Calculated properties

Formula & Space group & Case & Functional & Result \\
\hline
YPbPO & P4/mmm & - & DFT (PBE) & calculated band gap 0.00 eV \\
Na3LiNiO3 & Cc & - & DFT (r2SCAN) & largest spin moment on one atom 1.440 μB \\
FeIrP & Amm2 & -1% biaxial strain in the (001) plane & DFT (PBE) & longest distance from Ir to its first shell of neighbours 3.103 Å; strain normal to the (001) plane 1.277 % \\
HfTiS₂Se₂ & - & two-dimensional crystal, +2% biaxial strain in its plane & PW91 & work function 5.57 eV \\